Computed values

| Crystal | Symmetry | System | Functional | Calculated band gap [eV] | experiment |
|---|---|---|---|---|---|
| W2Ni6MgZn3 | I4mm | - | MS-B86bl | 0.00 | - |
| sodium diselenide | C2/m | at the lattice parameters of NaS | HSE | 1.73 | - |
| Sc2AgIn | P4/mmm | at a pressure of 1 GPa | HSE | 0.00 | - |
| Cu2CdSiSeTe3 | Cm | [100] axis strained uniaxially by -3% | r²SCAN+SOC | 0.61 | - |
| Ba2Zn2AsSbF2 | P4mm | -1.5% strain along [100], no Poisson relaxation | HSE | 0.53 | - |
| SrGe2Br6 | C2/m | - | DD-RSH-CAM | 4.02 | - |
| wurtzite cadmium sulfide | - | [1-100] axis strained uniaxially by +1% | HSE | 1.96 | unstrained CdS (wurtzite, P63mc): band gap = 2.42 eV (at Γ) |
| Ta4GeP3 | C2 | - | r²SCAN | 0.00 | - |
| CaN2Cl2 | C2/m | +2.4% biaxial strain parallel to (001) | GW (G₀W₀@PBEsol) | 9.34 | - |
| CTe | P213 | - | r²SCAN+rVV10 | 0.00 | - |
| MoNi2Al | P4/mmm | shear strain of +1.5% between the [110] and [001] directions | SCAN | 0.00 | - |
| Sc3Tl2InTe6 | C2/m | - | HSE | 0.40 | - |
| LuIrSi3 | I4mm | - | rev-vdW-DF2 | 0.00 | - |
| RbKCl2 | R-3m | - | vdW-DF3-opt2 | 4.89 | - |
| Cd3ZnS4 | P-43m | - | HSE | 2.35 | - |
| Rb2AuCuSe2 | C2/m | +2% strain along [001], no Poisson relaxation | HSE | 2.41 | - |
| strontium lutetium oxide | Fd-3m | - | HSEsol | 4.79 | - |
| beta-sodium disulfide | P63/mmc | +3% biaxial strain parallel to (0001) | PBE0@PBE | 3.20 | - |
| Ir4Ni | R-3m | - | HISS | 0.00 | - |
| AlBP2 | P3m1 | +2% strain along [11-20], no Poisson relaxation | SCAN0 | 1.99 | - |
| ZnIn2SnO6 | R3 | +2.4% strain along [0001], no Poisson relaxation | HSE | 2.85 | - |
| SrCuO2 | P4/mmm | at the lattice parameters of SrAgO2 | optPBE-vdW | 0.00 | unstrained SrCuO2 (phase not stated): optical gap = 1.8 eV |
| MnFePtGa | F-43m | - | BLYP | 0.00 | - |
| Ti2SnS5Se | P3m1 | - | HSE06+D3(BJ) | 0.38 | - |
| magnesium hexafluorosilicate | Fm-3m | - | GGA-PBEsol | 7.47 | - |
| NbVAg8 | Cmmm | - | GGA-PBEsol | 0.00 | - |
| In2Al2P3As | R3m | - | GGA-PBEsol | 0.87 | - |
| LiVTe2 | P63/mmc | - | HSE | 0.63 | - |
| Rh5Zn | P4/mmm | +0.8% biaxial strain parallel to (001) | DFT-LDA | 0.00 | - |
| MgZn3Zr4Rh4 | I4mm | [001] axis strained uniaxially by -0.8% | r²SCAN | 0.00 | - |
| Cu2ZnGeS2Te2 | Fmm2 | at 4 GPa | r²SCAN+SOC | 0.00 | - |
| BaScLiSSe2 | Cmcm | +2% biaxial strain parallel to (100) | HSE | 2.16 | - |